{"formula": "intermetallic La5Ag4Zn", "sg": "P4/mmm", "xc": "r2SCAN", "shear modulus μ [GPa]": 19.8, "elastic modulus [GPa]": 53.0, "ν": 0.34, "volumetric mass density [g/cm³]": 7.19, "bulk modulus B [GPa]": 53.6, "universal anisotropy": 0.40}
{"formula": "scandium niobium indium carbide ScNb3In2C2", "sg": "P3m1", "xc": "r2SCAN", "shear modulus μ [GPa]": 99.8, "elastic modulus [GPa]": 244, "ν": 0.22, "volumetric mass density [g/cm³]": 7.36, "bulk modulus B [GPa]": 147, "universal anisotropy": 0.02}
{"formula": "intermetallic La2Ir3Sn", "sg": "R-3m", "xc": "r2SCAN", "shear modulus μ [GPa]": 40.0, "elastic modulus [GPa]": 110, "ν": 0.38, "volumetric mass density [g/cm³]": 13.2, "bulk modulus B [GPa]": 146, "universal anisotropy": 2.7}
{"formula": "intermetallic Mg4IrPd3", "sg": "P4/mmm", "xc": "r2SCAN", "shear modulus μ [GPa]": 46.5, "elastic modulus [GPa]": 123, "ν": 0.32, "volumetric mass density [g/cm³]": 8.20, "bulk modulus B [GPa]": 116, "universal anisotropy": 2.1}